Computed values

Calculations on interstitial H near the interfaces of ZrO2 on an interfacial SiO2 layer on Si(001) (0.7 Å into amorphous SiO2 from interface 2, the first SiO2/ZrO2 interface, bonded to 1 O at charge +1 and to 2 Zr at charge -1) with DFT-HSE06 (remark: one site in one model; the H stays a proton, with its electrons on the stack's own atoms; this method missed its lab check) yield an isotropic Zr-91 hyperfine coupling of the atom with the most spin (charge state 0) of -142.8 MHz.